First-principles data

## zinc telluride (#216), Shockley partial of 90° character, b = 1/6⟨112⟩, line direction ⟨110⟩, slip plane (111), lowest-energy core found, periodic dislocation dipole, core separation 20 Å
r2SCAN results
remark: not checked against measurements; the cell has little or no gap, so it may not be converged
shortest Zn-Te bond (at the Te core): 2.59 Å
longest Zn-Te bond (at the Te core): 2.74 Å